Computed values

When NiPtSr2O6 in R-3 is calculated with SevenNet-l3i5 (machine-learned potential), the lowest optical-branch frequency at the BZ center (negative for an imaginary mode) is 60.55 cm-1.
We ran PET-OMat-S (machine-learned potential) on Nb2Ta5 in R-3m and found that its lowest optical-branch frequency at the BZ center (negative for an imaginary mode) is 78.19 cm-1.
We ran PET-MAD-S 1.6+D3(BJ) (machine-learned potential) on C6H22Br4N2Sn in P-1 (at 4 GPa) and found that its lowest optical-branch frequency at the BZ center (negative for an imaginary mode) is 48.99 cm-1.
When Co2Ti5Ta in P-4m2 is calculated with PET-OMat-S (machine-learned potential), the lowest optical-branch frequency at the BZ center (negative for an imaginary mode) is 103.5 cm-1.